Calculated properties

LAK on r²SCAN geometries gives an In atom (bonded to 5 O; to 6 O without the defect; 2.72 Å from the defect) at interstitial H (charge +1; as a hydroxyl; nearest metals Ga at 2.4 Å, Zn at 2.5 Å, In at 2.7 Å, Ga at 2.8 Å and In at 3.1 Å) in InGaZnO₄ in the amorphous state (remark: such values missed their lab check, which had only other elements; a learned potential made the glass; the sign means little, as η is near 1) a quadrupole coupling C_Q of ¹¹⁵In of -369 MHz.